Relaxed structures from a DFT study of these cases:
- a Ge dangling bond (backed by two Ge and one O) with added SH near the interface of HfO2 on Ge(001)
- a Ge dangling bond (backed by two Ge and one O) near the interface of HfO2 on Ge(001)

They can include metastable forms and reference structures, such as a clean host or a free molecule. Learned potentials proposed many of the starting structures, and made any amorphous part.

A periodic cell (Ge88H4Hf37O86S, charge +2), relaxed in r2SCAN:
216
Lattice="11.3521 0 0 0 11.3521 0 -0.0988 -0.4446 27.7928" pbc="T T T"
Ge 0.447 2.487 0.485
Ge 8.176 5.514 0.516
Ge 5.932 7.978 0.502
Ge 8.786 0.033 0.646
Ge 2.759 0.104 0.645
Ge 11.085 8.888 0.591
Ge 5.21 3.255 0.678
Ge 3.418 5.032 0.67
Ge 9.852 6.991 1.681
Ge 7.151 9.816 1.719
Ge 1.554 4.118 1.94
Ge 4.306 1.408 1.972
Ge 10.143 1.438 2.039
Ge 4.277 6.927 1.962
Ge 1.404 9.972 2.039
Ge 7.001 4.118 2.087
Ge 0.011 5.609 3.169
Ge 5.737 11.225 3.23
Ge 2.837 8.417 3.304
Ge 8.547 8.441 3.253
Ge 8.564 2.76 3.377
Ge 0.038 -0.038 3.532
Ge 2.852 2.707 3.463
Ge 5.699 5.629 3.49
Ge 7.137 1.271 4.72
Ge 9.974 4.24 4.734
Ge 1.405 6.983 4.691
Ge 4.293 9.856 4.71
Ge 4.272 4.157 4.828
Ge 7.148 7.071 4.791
Ge 9.923 9.819 4.778
Ge 1.47 1.353 4.92
Ge 0.013 8.393 6.148
Ge 5.725 2.711 6.159
Ge 0.009 2.807 6.219
Ge 2.822 5.59 6.159
Ge 8.557 5.636 6.185
Ge 5.696 8.462 6.184
Ge 2.905 11.241 6.225
Ge 8.515 11.244 6.185
Ge 4.325 1.327 7.626
Ge 9.924 1.339 7.591
Ge 1.446 4.208 7.633
Ge 7.125 4.164 7.563
Ge 4.242 7.014 7.568
Ge 9.967 7.023 7.632
Ge 1.431 9.804 7.575
Ge 7.114 9.858 7.628
Ge 0.003 -0.115 8.971
Ge 2.883 2.764 9.011
Ge 8.533 2.777 9.014
Ge 0.02 5.602 9.044
Ge 5.663 5.572 8.962
Ge 2.818 8.396 9.015
Ge 8.55 8.458 9.043
Ge 5.718 -0.092 9.052
Ge 1.425 1.312 10.347
Ge 7.135 1.353 10.44
Ge 9.983 4.162 10.446
Ge 7.088 6.995 10.358
Ge 4.249 9.82 10.391
Ge 4.271 4.196 10.468
Ge 1.385 7.027 10.492
Ge 9.972 9.873 10.505
Ge 2.819 -0.096 11.756
Ge 0.047 2.674 11.825
Ge 8.544 5.641 11.775
Ge 5.642 8.368 11.774
Ge 8.59 0.014 11.899
Ge 5.711 2.748 11.856
Ge 2.759 5.561 11.883
Ge 0.013 8.449 11.987
Ge 7.061 9.894 13.085
Ge 4.177 1.344 13.177
Ge 7.311 4.068 13.187
Ge 4.2 6.963 13.245
Ge 1.338 4.135 13.309
Ge 1.497 9.915 13.334
Ge 10.055 1.342 13.424
Ge 9.907 6.979 13.366
Ge 5.896 5.62 14.311
Ge 5.505 -0.206 14.454
Ge 8.191 8.335 14.548
Ge 10.841 5.086 14.563
Ge 3.18 8.717 14.634
Ge 2.633 2.534 14.668
Ge 9.16 3.27 14.668
O 6.754 7.208 14.721
Ge 0.27 0.07 14.877
O 4.38 9.973 15.261
O 1.484 1.329 15.517
H 6.309 0.458 15.588
O 5.819 5.187 16.035
H 11.293 5.358 15.984
O 3.51 2.836 16.137
O 2.54 8.457 16.23
O 7.985 8.785 16.264
O 10.868 10.79 16.307
O 8.782 2.981 16.4
O 2.963 5.633 16.364
O 8.43 5.918 16.69
Hf 6.534 7.102 16.863
O -0.06 7.923 17.046
O 4.903 8.034 17.224
O 4.271 0.517 17.324
Hf 1.792 6.901 17.427
O 8.012 0.497 17.459
O 5.759 3.013 17.501
Hf 7.474 4.17 17.472
Hf 3.952 4.402 17.542
O 2.032 10.647 17.545
Hf 3.96 9.781 17.569
Hf 2.38 1.319 17.655
Hf 6.141 1.082 17.933
O 0.21 5.666 17.939
Hf 0.201 9.727 18.007
O 2.154 3.332 18.103
Hf 8.116 9.825 18.119
Hf 9.776 6.746 18.21
O 6.059 10.253 18.198
Hf 9.67 1.584 18.433
O 5.792 5.606 18.381
O 0.452 1.215 18.544
O 7.572 7.695 18.535
O 9.816 10.921 18.774
O 2.757 5.679 18.901
O 1.853 8.333 18.889
O 9.818 8.646 18.921
O 8.003 2.709 18.997
O 10.422 3.487 18.963
O 8.276 5.245 18.985
Hf 0.863 4.282 19.276
O 3.917 9.889 19.598
O 2.831 1.12 19.723
O 5.72 0.951 19.848
O 4.202 3.76 19.843
Hf 6.74 6.425 19.937
O 0.52 10.204 20.057
O 7.729 10.158 20.104
O 10.194 6.12 20.183
Hf 9.029 4.013 20.461
O 5.903 8.14 20.527
Hf 0.932 0.869 20.582
O 10.056 1.405 20.568
Hf 5.736 10.217 20.572
Hf 2.382 9.086 20.734
Hf 4.375 2.069 20.823
O 1.226 2.876 20.823
Hf 3.364 5.419 20.85
Hf 9.598 10.3 20.852
O 1.213 5.438 21.031
O 3.296 7.348 21.339
O 7.802 5.42 21.357
O 5.32 5.77 21.497
O 9.474 8.505 21.841
O 10.43 3.94 21.929
Hf 10.947 6.725 21.927
O 1.971 10.839 22.004
O 8.04 2.999 22.073
O 0.844 8.324 22.142
O 4.132 9.536 22.062
O 5.405 0.305 22.223
O 10.855 -0.145 22.306
O 8.35 0.118 22.264
O 3.2 1.729 22.445
O 5.324 3.113 22.427
Hf 5.107 7.75 22.409
O 3.018 4.363 22.547
Hf 0.989 3.86 22.606
Hf 9.655 1.812 22.666
O 6.701 9.24 22.704
Hf 6.72 4.482 22.766
Hf 3.62 -0.126 23.24
O 0.322 2.028 23.395
O 9.543 6.432 23.379
O 6.716 6.718 23.403
Hf 0.575 9.912 23.403
Hf 6.891 -0.102 23.649
O 0.689 5.725 23.568
Hf 8.346 8.215 23.601
Hf 3.898 3.147 23.919
O 10.198 9.149 24.294
O 2.444 9.774 24.346
O 9.555 3.39 24.447
O 4.483 7.479 24.374
O 9.099 0.951 24.525
O 5.033 10.482 24.646
O 6.603 1.695 24.684
O 1.866 3.627 24.682
O 7.395 4.53 24.735
O 4.931 4.711 24.659
O 3.098 1.336 24.878
O 7.871 9.876 24.886
O 0.219 -0.152 25.115
Hf 9.366 5.367 25.068
Hf 1.129 1.669 25.229
Hf 6.079 6.294 25.298
Hf 1.462 5.501 25.439
O 8.123 6.979 25.464
Hf 3.969 9.099 25.527
Hf 9.604 10.658 25.539
Hf 8.164 2.498 25.573
O 11.062 5.639 26.187
O 2.061 7.51 26.152
S 0.736 8.369 26.271
H 1.267 9.591 26.545
O -0.095 2.489 26.644
O 5.317 7.876 26.645
O 8.626 4.105 26.943
O 2.783 4.977 26.859
O 8.494 0.578 26.964
H 5.591 2.428 27.054
O 3.342 9.974 27.22
O 1.575 0.844 27.586
O 6.689 6.037 27.595
O 9.923 9.757 27.552

A periodic cell (Ge88H4Hf37O86S, charge +1, net moment 1 μB), relaxed in r2SCAN:
216
Lattice="11.3521 0 0 0 11.3521 0 -0.0988 -0.4446 27.7928" pbc="T T T"
Ge 11.013 8.816 0.432
Ge 0.444 2.462 0.531
Ge 5.859 7.919 0.535
Ge 2.705 0.015 0.566
Ge 8.689 0.03 0.626
Ge 8.159 5.478 0.551
Ge 5.119 3.241 0.699
Ge 3.344 5.043 0.708
Ge 9.81 7.002 1.676
Ge 7.056 9.812 1.709
Ge 1.272 9.923 1.943
Ge 4.188 1.373 1.951
Ge 10.071 1.418 2.023
Ge 1.506 4.111 1.996
Ge 4.228 6.897 2.028
Ge 6.912 4.124 2.096
Ge 11.296 5.619 3.172
Ge 8.476 8.426 3.23
Ge 5.66 11.232 3.215
Ge 2.756 8.444 3.264
Ge 8.505 2.766 3.359
Ge 0.008 -0.047 3.492
Ge 2.809 2.692 3.489
Ge 5.642 5.606 3.542
Ge 7.085 1.267 4.697
Ge 9.917 4.24 4.725
Ge 1.362 6.988 4.672
Ge 9.875 9.815 4.736
Ge 4.223 9.858 4.691
Ge 7.098 7.081 4.793
Ge 1.401 1.342 4.915
Ge 4.22 4.139 4.859
Ge 11.316 8.398 6.129
Ge 5.692 2.7 6.167
Ge 11.304 2.811 6.214
Ge 2.768 5.598 6.161
Ge 8.511 5.642 6.185
Ge 5.634 8.47 6.175
Ge 2.853 11.242 6.221
Ge 8.474 11.24 6.16
Ge 4.28 1.324 7.618
Ge 9.877 1.337 7.573
Ge 1.392 4.212 7.622
Ge 7.086 4.169 7.556
Ge 4.196 7.021 7.559
Ge 9.928 7.029 7.618
Ge 1.384 9.804 7.56
Ge 7.07 9.863 7.604
Ge 5.683 -0.085 9.049
Ge 11.317 -0.109 8.967
Ge 2.842 2.773 9.006
Ge 8.499 2.783 9.013
Ge -0.019 5.614 9.049
Ge 5.625 5.582 8.961
Ge 2.776 8.405 9.018
Ge 8.512 8.469 9.034
Ge 1.391 1.319 10.337
Ge 7.058 7.004 10.342
Ge 7.104 1.359 10.428
Ge 9.952 4.164 10.438
Ge 4.216 9.829 10.38
Ge 4.232 4.206 10.455
Ge 1.354 7.034 10.489
Ge 9.942 9.876 10.492
Ge 2.791 -0.079 11.773
Ge 0.027 2.682 11.838
Ge 5.674 2.757 11.848
Ge 8.516 5.655 11.777
Ge 5.615 8.383 11.775
Ge 8.567 0.023 11.896
Ge 2.733 5.574 11.896
Ge -0.009 8.462 11.995
Ge 7.035 9.912 13.07
Ge 4.156 1.364 13.182
Ge 7.275 4.076 13.158
Ge 4.177 6.987 13.241
Ge 1.315 4.15 13.317
Ge 1.472 9.928 13.342
Ge 10.029 1.348 13.419
Ge 9.89 6.989 13.361
Ge 5.877 5.635 14.317
Ge 5.507 -0.172 14.461
Ge 8.17 8.349 14.534
Ge 9.126 3.295 14.645
Ge 10.818 5.105 14.58
Ge 2.615 2.554 14.7
O 6.742 7.216 14.693
Ge 3.184 8.75 14.662
Ge 0.262 0.091 14.915
O 4.387 10.006 15.25
O 1.469 1.351 15.522
H 6.329 0.497 15.572
O 5.83 5.195 16.023
H 11.269 5.353 16.01
O 3.506 2.859 16.148
O 2.568 8.477 16.245
O 7.978 8.799 16.232
O 10.873 10.806 16.337
O 8.74 3.002 16.351
O 2.997 5.651 16.397
O 8.434 5.925 16.653
Hf 6.542 7.119 16.863
O 0.02 7.927 17.019
O 4.917 8.056 17.219
O 8.077 0.515 17.443
O 4.303 0.57 17.357
O 5.754 3.033 17.508
Hf 7.469 4.186 17.469
Hf 1.823 6.926 17.457
O 2.074 10.67 17.547
Hf 3.951 4.402 17.59
Hf 4.025 9.826 17.615
Hf 2.406 1.332 17.727
O 0.24 5.658 17.909
Hf 6.201 1.104 17.967
Hf 0.243 9.731 18.049
O 2.148 3.355 18.128
Hf 8.158 9.843 18.105
O 6.1 10.295 18.076
Hf 9.803 6.736 18.168
O 5.814 5.622 18.367
Hf 9.716 1.574 18.451
O 7.583 7.703 18.514
O 0.475 1.226 18.57
O 9.828 8.652 18.768
O 9.848 10.93 18.816
O 2.746 5.69 18.939
O 1.873 8.367 18.918
O 7.991 2.686 18.966
O 10.43 3.496 18.963
O 8.317 5.234 18.963
Hf 0.858 4.309 19.318
O 3.992 9.91 19.631
O 2.851 1.144 19.762
O 5.744 0.952 19.867
O 4.205 3.775 19.86
Hf 6.77 6.436 19.927
O 10.225 6.226 20.138
O 0.566 10.245 20.071
O 7.732 10.213 20.064
Hf 9.001 3.943 20.467
O 5.966 8.168 20.529
O 10.032 1.425 20.571
Hf 0.956 0.902 20.654
Hf 5.787 10.265 20.68
Hf 2.419 9.149 20.783
Hf 4.41 2.089 20.873
O 1.235 2.921 20.856
Hf 3.375 5.451 20.878
Hf 9.559 10.465 20.911
O 1.188 5.497 21.087
O 7.797 5.36 21.294
O 3.321 7.382 21.352
O 5.33 5.8 21.458
O 9.524 8.637 21.795
O 10.409 3.891 21.913
Hf 10.972 6.837 21.87
O 2.008 10.902 22.01
O 8.027 2.989 22.104
O 4.144 9.565 22.108
O 5.419 0.376 22.243
O 0.898 8.391 22.176
O 10.9 -0.043 22.333
O 8.343 0.165 22.283
O 5.305 3.191 22.423
Hf 5.158 7.773 22.379
O 3.221 1.815 22.494
O 2.986 4.468 22.588
O 6.742 9.348 22.601
Hf 9.666 1.845 22.742
Hf 0.968 3.931 22.671
Hf 6.723 4.528 22.779
O 9.456 6.513 23.153
Hf 3.648 -0.056 23.322
O 6.842 6.707 23.273
O 0.375 2.092 23.43
Hf 8.351 8.284 23.514
Hf 0.602 9.977 23.467
Hf 6.85 -0.072 23.75
O 0.348 5.672 23.685
Hf 3.899 3.256 23.951
O 10.24 9.172 24.288
O 9.61 3.339 24.449
O 5.118 7.866 24.392
O 2.419 9.982 24.387
O 9.025 0.933 24.548
O 5.061 4.833 24.576
O 5.011 10.534 24.647
O 6.547 1.772 24.718
O 1.907 3.762 24.71
O 7.541 4.577 24.696
Hf 9.498 5.392 24.79
O 3.127 1.466 24.932
O 7.879 9.866 24.87
O 2.728 7.267 24.955
O 0.172 -0.029 25.134
Hf 1.168 1.768 25.268
Hf 6.236 6.401 25.288
Hf 1.583 5.807 25.438
O 8.265 6.994 25.375
Hf 3.808 8.959 25.503
Hf 8.147 2.521 25.59
Hf 9.631 10.63 25.566
O 10.968 5.26 26.269
S 0.822 8.066 26.541
H 10.993 4.319 26.574
O -0.042 2.627 26.721
O 5.14 7.711 26.723
O 2.668 5.086 26.949
O 8.438 0.595 26.958
H 5.501 2.43 27.075
O 8.524 3.918 27.079
O 3.523 9.981 27.248
O 1.554 0.854 27.565
O 6.768 6.088 27.589
O 9.766 9.761 27.564

A periodic cell (Ge88H4Hf37O86S, charge +1, net moment 1 μB), relaxed in r2SCAN:
216
Lattice="11.3521 0 0 0 11.3521 0 -0.0988 -0.4446 27.7928" pbc="T T T"
Ge 0.385 2.484 0.472
Ge 8.153 5.503 0.514
Ge 5.859 7.956 0.518
Ge 2.686 0.051 0.608
Ge 8.642 0.09 0.661
Ge 5.115 3.263 0.7
Ge 3.314 5.043 0.68
Ge 10.903 8.945 0.714
Ge 9.733 7.027 1.749
Ge 7.034 9.836 1.733
Ge 1.452 4.132 1.949
Ge 4.201 1.392 1.96
Ge 10.053 1.466 2.04
Ge 4.187 6.936 1.975
Ge 6.924 4.142 2.081
Ge 1.273 10.024 2.079
Ge 11.272 5.638 3.18
Ge 5.641 11.242 3.243
Ge 2.742 8.454 3.294
Ge 8.416 8.452 3.288
Ge 8.487 2.794 3.379
Ge 2.759 2.71 3.456
Ge 5.618 5.643 3.494
Ge 11.305 0.025 3.566
Ge 7.067 1.288 4.709
Ge 9.894 4.268 4.741
Ge 1.337 7.001 4.685
Ge 4.201 9.874 4.715
Ge 4.196 4.16 4.814
Ge 7.042 7.093 4.816
Ge 9.842 9.837 4.769
Ge 1.386 1.393 4.949
Ge 11.295 8.414 6.14
Ge 2.828 -0.087 6.233
Ge 8.446 -0.088 6.182
Ge 5.66 2.727 6.152
Ge 11.282 2.85 6.238
Ge 2.755 5.606 6.151
Ge 8.479 5.663 6.194
Ge 5.601 8.487 6.201
Ge 4.265 1.346 7.617
Ge 9.86 1.356 7.583
Ge 1.381 4.237 7.633
Ge 7.059 4.18 7.557
Ge 4.168 7.027 7.566
Ge 9.905 7.044 7.624
Ge 1.364 9.819 7.569
Ge 7.048 9.877 7.618
Ge 11.298 -0.096 8.972
Ge 2.825 2.786 9.007
Ge 8.476 2.797 9.015
Ge 5.604 5.593 8.964
Ge 2.753 8.413 9.022
Ge 8.495 8.484 9.038
Ge 5.662 -0.068 9.051
Ge 11.316 5.633 9.054
Ge 1.38 1.326 10.335
Ge 7.045 7.012 10.339
Ge 7.092 1.365 10.43
Ge 9.939 4.172 10.435
Ge 4.203 9.833 10.375
Ge 4.215 4.213 10.456
Ge 1.338 7.044 10.497
Ge 9.928 9.885 10.496
Ge 2.778 -0.081 11.765
Ge 0.017 2.688 11.834
Ge 5.658 2.76 11.84
Ge 8.503 5.665 11.772
Ge 5.606 8.39 11.771
Ge 8.556 0.028 11.899
Ge 2.717 5.576 11.896
Ge -0.023 8.471 11.998
Ge 7.261 4.078 13.139
Ge 7.026 9.913 13.072
Ge 4.142 1.36 13.167
Ge 4.172 6.986 13.23
Ge 1.303 4.15 13.319
Ge 1.464 9.931 13.34
Ge 10.03 1.347 13.414
Ge 9.881 6.992 13.357
Ge 5.865 5.63 14.307
Ge 5.494 -0.169 14.454
Ge 8.167 8.349 14.532
Ge 9.11 3.292 14.619
Ge 10.8 5.103 14.575
Ge 3.18 8.742 14.646
Ge 2.613 2.549 14.689
O 6.754 7.198 14.688
Ge 0.266 0.09 14.924
O 4.382 9.997 15.236
O 1.481 1.343 15.527
H 6.319 0.494 15.568
O 5.82 5.177 16.009
H 11.255 5.345 16.004
O 3.578 2.851 16.082
O 2.58 8.446 16.23
O 7.991 8.785 16.235
O 8.712 2.973 16.309
O 2.995 5.62 16.337
O 10.884 10.779 16.335
O 8.452 5.893 16.647
Hf 6.573 7.085 16.854
O 0.017 7.896 17.019
O 4.949 8.037 17.184
O 4.326 0.526 17.343
Hf 1.837 6.885 17.428
O 8.091 0.472 17.466
O 5.778 2.998 17.489
Hf 7.488 4.146 17.469
Hf 3.986 4.384 17.528
O 2.086 10.625 17.532
Hf 4.035 9.787 17.598
Hf 2.427 1.28 17.743
O 0.259 5.621 17.895
Hf 6.22 1.077 17.965
Hf 0.258 9.689 18.046
O 2.195 3.31 18.069
Hf 8.174 9.799 18.131
O 6.113 10.258 18.142
Hf 9.826 6.695 18.19
O 5.846 5.591 18.35
Hf 9.734 1.523 18.492
O 7.615 7.674 18.503
O 0.497 1.176 18.57
O 9.859 8.596 18.834
O 9.868 10.87 18.824
O 10.453 3.45 18.939
O 2.809 5.654 18.873
O 1.89 8.317 18.897
O 8.02 2.67 18.957
O 8.332 5.216 18.955
Hf 0.898 4.243 19.266
O 3.984 9.871 19.606
O 2.878 1.093 19.755
O 4.24 3.728 19.833
O 5.762 0.933 19.862
Hf 6.799 6.403 19.92
O 0.588 10.191 20.064
O 7.758 10.162 20.093
O 10.245 6.118 20.154
Hf 9.065 3.969 20.459
O 5.987 8.137 20.488
O 10.067 1.367 20.582
Hf 5.782 10.225 20.627
Hf 0.977 0.837 20.665
O 1.253 2.853 20.8
Hf 3.409 5.406 20.828
Hf 2.433 9.085 20.769
Hf 4.433 2.063 20.877
Hf 9.591 10.359 20.927
O 1.253 5.422 20.982
O 7.859 5.383 21.312
O 3.356 7.331 21.331
O 5.377 5.752 21.438
O 10.455 3.883 21.905
Hf 11.01 6.737 21.91
O 9.54 8.544 21.851
O 8.058 2.972 22.043
O 2.029 10.835 21.996
O 0.909 8.328 22.15
O 4.178 9.519 22.072
O 5.447 0.312 22.229
O 10.914 -0.132 22.335
O 8.372 0.108 22.298
Hf 5.196 7.73 22.356
O 3.225 1.746 22.47
O 5.348 3.129 22.451
O 3.053 4.372 22.512
Hf 1.028 3.865 22.601
Hf 9.663 1.807 22.733
O 6.767 9.243 22.652
Hf 6.769 4.479 22.752
Hf 3.663 -0.112 23.298
O 9.57 6.434 23.32
O 6.841 6.652 23.313
O 0.363 2.033 23.388
O 0.643 5.686 23.485
Hf 0.614 9.897 23.458
Hf 8.391 8.188 23.59
Hf 6.869 -0.167 23.728
Hf 3.899 3.199 23.953
O 4.895 7.643 24.332
O 9.538 3.303 24.406
O 10.286 9.098 24.363
O 2.432 9.934 24.36
O 9.104 0.887 24.568
O 5.029 10.448 24.628
O 6.598 1.659 24.713
O 1.9 3.688 24.652
O 7.409 4.489 24.717
O 4.936 4.769 24.671
O 3.124 1.401 24.916
O 7.926 9.82 24.894
Hf 9.402 5.32 24.986
O 0.219 -0.117 25.135
Hf 1.145 1.713 25.229
O 2.531 7.361 25.242
Hf 6.155 6.319 25.282
Hf 1.504 5.682 25.391
O 8.167 6.956 25.442
Hf 3.808 8.912 25.485
Hf 8.159 2.446 25.596
Hf 9.664 10.596 25.591
O 11.004 5.506 26.081
O 11.199 2.461 26.635
O 5.236 7.811 26.682
S 0.672 7.944 26.811
O 2.665 4.96 26.892
O 8.416 0.62 26.973
O 8.579 4.06 26.968
H 5.497 2.433 27.08
H 1.641 8.839 27.096
O 3.291 9.867 27.251
O 1.556 0.872 27.601
O 6.69 6.059 27.618
O 9.736 9.809 27.648

A periodic cell (Ge88H4Hf37O86S, charge +1, net moment 1 μB), relaxed in r2SCAN:
216
Lattice="11.3521 0 0 0 11.3521 0 -0.0988 -0.4446 27.7928" pbc="T T T"
Ge 0.386 2.496 0.463
Ge 8.141 5.501 0.506
Ge 5.881 7.967 0.492
Ge 2.689 0.097 0.624
Ge 3.332 5.031 0.648
Ge 8.746 0.017 0.656
Ge 5.137 3.262 0.685
Ge 10.964 8.913 0.76
Ge 9.741 7.004 1.75
Ge 7.084 9.815 1.722
Ge 1.471 4.137 1.934
Ge 4.196 6.941 1.94
Ge 4.236 1.402 1.965
Ge 10.087 1.454 2.043
Ge 6.936 4.132 2.08
Ge 1.315 10.048 2.121
Ge 11.293 5.629 3.182
Ge 5.678 11.235 3.231
Ge 8.443 8.444 3.297
Ge 2.779 8.452 3.306
Ge 8.504 2.78 3.374
Ge 2.778 2.715 3.451
Ge 5.629 5.65 3.475
Ge 11.317 0.034 3.599
Ge 7.085 1.283 4.715
Ge 9.916 4.256 4.742
Ge 1.355 7.001 4.688
Ge 4.239 9.87 4.721
Ge 4.213 4.166 4.811
Ge 7.059 7.081 4.818
Ge 9.858 9.832 4.788
Ge 1.42 1.399 4.962
Ge 5.673 2.726 6.149
Ge 11.315 8.409 6.148
Ge 2.857 -0.091 6.235
Ge 8.46 -0.091 6.192
Ge 11.302 2.845 6.245
Ge 2.773 5.604 6.152
Ge 8.496 5.651 6.19
Ge 5.629 8.481 6.207
Ge 4.284 1.344 7.628
Ge 9.876 1.353 7.597
Ge 1.402 4.237 7.643
Ge 7.074 4.174 7.564
Ge 4.185 7.024 7.575
Ge 9.919 7.037 7.63
Ge 1.385 9.818 7.576
Ge 7.066 9.873 7.634
Ge 11.314 -0.099 8.971
Ge 2.842 2.782 9.009
Ge 8.488 2.792 9.017
Ge 5.619 5.587 8.961
Ge 2.77 8.409 9.02
Ge 8.512 8.476 9.041
Ge 5.677 -0.074 9.056
Ge -0.022 5.627 9.051
Ge 1.393 1.325 10.344
Ge 7.053 7.009 10.35
Ge 7.1 1.365 10.442
Ge 9.949 4.173 10.444
Ge 4.211 9.83 10.388
Ge 4.231 4.21 10.466
Ge 1.347 7.044 10.501
Ge 9.939 9.885 10.504
Ge 2.789 -0.084 11.753
Ge 0.022 2.687 11.822
Ge 5.675 2.762 11.847
Ge 8.513 5.659 11.765
Ge 5.613 8.381 11.767
Ge 8.565 0.028 11.896
Ge 2.726 5.575 11.885
Ge -0.016 8.468 11.993
Ge 7.038 9.904 13.076
Ge 4.15 1.355 13.169
Ge 7.28 4.081 13.164
Ge 4.179 6.973 13.239
Ge 1.314 4.145 13.313
Ge 1.477 9.928 13.339
Ge 10.04 1.346 13.421
Ge 9.883 6.991 13.36
Ge 5.875 5.629 14.302
Ge 5.492 -0.187 14.442
Ge 8.174 8.347 14.538
Ge 9.13 3.28 14.631
Ge 10.808 5.095 14.556
Ge 3.172 8.728 14.628
Ge 2.619 2.544 14.67
O 6.744 7.211 14.705
Ge 0.265 0.083 14.889
O 4.376 9.984 15.243
O 1.479 1.34 15.521
H 6.307 0.477 15.567
O 5.811 5.186 16.019
H 11.257 5.356 15.98
O 3.542 2.84 16.107
O 2.558 8.451 16.226
O 8.748 2.979 16.348
O 2.97 5.627 16.338
O 7.987 8.788 16.252
O 10.878 10.787 16.315
O 8.436 5.906 16.665
Hf 6.555 7.094 16.852
O -0.037 7.91 17.029
O 4.931 8.039 17.204
O 4.305 0.516 17.321
Hf 1.805 6.892 17.418
O 8.051 0.478 17.46
O 5.772 3.006 17.488
Hf 7.485 4.157 17.46
Hf 3.97 4.401 17.519
O 2.058 10.637 17.533
Hf 3.99 9.784 17.561
Hf 2.407 1.305 17.681
Hf 6.183 1.082 17.938
O 0.227 5.644 17.919
Hf 0.227 9.71 18.016
O 2.181 3.324 18.081
Hf 8.147 9.806 18.134
Hf 9.796 6.724 18.204
O 6.09 10.253 18.201
O 5.817 5.601 18.361
O 0.484 1.196 18.549
Hf 9.71 1.544 18.459
O 7.604 7.681 18.516
O 9.848 10.887 18.779
O 2.786 5.672 18.873
O 1.861 8.325 18.882
O 9.846 8.617 18.905
O 8.019 2.682 18.974
O 10.438 3.455 18.957
O 8.303 5.226 18.964
Hf 0.881 4.258 19.261
O 3.944 9.88 19.579
O 2.868 1.113 19.723
O 5.744 0.954 19.845
O 4.23 3.753 19.835
Hf 6.77 6.408 19.922
O 0.543 10.199 20.056
O 7.762 10.168 20.114
O 10.21 6.113 20.174
Hf 9.04 3.987 20.456
O 5.962 8.145 20.494
Hf 0.98 0.849 20.622
O 10.085 1.332 20.577
Hf 5.756 10.226 20.558
Hf 2.412 9.084 20.735
Hf 4.41 2.077 20.843
O 1.249 2.862 20.794
Hf 3.386 5.421 20.826
Hf 9.629 10.331 20.885
O 1.231 5.427 20.989
O 7.829 5.4 21.331
O 3.342 7.346 21.312
O 5.353 5.762 21.462
O 10.441 3.873 21.901
Hf 10.976 6.732 21.916
O 9.543 8.536 21.888
O 8.048 2.978 22.046
O 4.179 9.535 22.038
O 2.019 10.831 21.969
O 0.904 8.305 22.124
O 5.446 0.306 22.215
O 8.377 0.119 22.308
O 10.893 -0.185 22.352
O 3.207 1.741 22.439
Hf 5.168 7.745 22.367
O 5.334 3.114 22.46
O 3.032 4.379 22.516
Hf 1.004 3.853 22.585
Hf 9.67 1.799 22.706
O 6.75 9.215 22.705
Hf 6.755 4.468 22.759
Hf 3.653 -0.113 23.24
O 9.54 6.406 23.338
O 0.358 2.007 23.365
O 6.774 6.691 23.359
Hf 0.616 9.856 23.439
O 0.642 5.686 23.496
Hf 8.388 8.18 23.616
Hf 6.891 -0.17 23.673
Hf 3.871 3.19 23.933
O 4.63 7.519 24.32
O 2.468 9.877 24.302
O 9.543 3.353 24.407
O 10.351 9.022 24.428
O 9.259 0.913 24.582
O 1.857 3.657 24.635
O 5.027 10.443 24.634
O 6.716 1.617 24.721
O 7.387 4.526 24.72
O 4.911 4.733 24.688
O 3.116 1.378 24.884
O 7.981 9.853 24.865
Hf 9.36 5.34 25.028
O 0.294 -0.173 25.13
Hf 1.135 1.681 25.212
Hf 6.101 6.297 25.276
Hf 1.45 5.604 25.389
O 8.134 6.973 25.454
O 2.326 7.439 25.461
Hf 3.866 9.01 25.48
Hf 8.263 2.4 25.62
Hf 9.724 10.582 25.579
O 11.008 5.589 26.12
O 11.17 2.434 26.615
O 5.27 7.856 26.641
O 2.691 4.87 26.831
O 8.513 0.553 26.971
O 8.608 4.078 26.954
H 5.524 2.425 27.069
O 3.267 9.891 27.246
S 1.206 7.609 27.385
H 2.056 8.684 27.442
O 1.566 0.896 27.584
O 6.669 6.041 27.59
O 9.881 9.74 27.598
